DFT results

Within DFT-HSE06, a Zr-for-Hf substitution (Zr_Hf) in K2HfPoO6 [Fm-3m, #225] (on 1 of 4 sublattice sites) is found to have a substitution energy of 0.07 eV. A neutral Co vacancy (V_Co) in TbCo3B2 [P6/mmm, #191] (36-atom supercell, referenced to the pure elements) was studied in DFT-PBEsol, where its defect formation energy equals 2.76 eV. Within r2SCAN+D3(BJ)+SOC, the (110) surface of ScHfN2 [P4/mmm] (4.5 Å film) is found to have a work function φ of 2.26 eV. GaAl4NAs4 [Cm, #8] was studied in r2SCAN+D3(BJ)-ATM (remark: doubtful), where its ⟨ε∞⟩ equals 8.847 and its long-wavelength index of refraction (isotropic average) equals 2.974.